| formula | space group | functional | remark | DOS within ~0.2 eV of EF [states/eV per atom] | spin polarization ratio near the Fermi energy [%] | shear modulus (VRH average) [GPa] | Young's modulus (Voigt–Reuss–Hill average) [GPa] | elastic stiffness c11 [GPa] | elastic stiffness c12 [GPa] |
|---|---|---|---|---|---|---|---|---|---|
| Cr7Ir | I4/mmm | PBEsol | doubtful | 1.050 | 24.02 | 124.2 | 319.6 | 414.7 | 191.8 |